Simulation summary

We ran r2SCAN meta-GGA on a complex of B at the Si position and an interstitial Na atom (B_Si–Na_i) in α-quartz silicon(IV) oxide (q = 0) and found that its Bader charge of O (mean over 2 atoms 1.3 Å from the defect's centre) is -1.62 e, its Bader charge of O (one atom 2.2 Å from the defect's centre) is -1.62 e, its Bader charge of O (one atom 2.6 Å from the defect's centre) is -1.62 e, its Bader charge of Si (one atom 2.6 Å from the defect's centre) is 3.25 e, its Bader charge of Si (one atom 2.9 Å from the defect's centre) is 3.26 e and its Bader charge of O (mean over 2 atoms 3.0 Å from the defect's centre) is -1.64 e.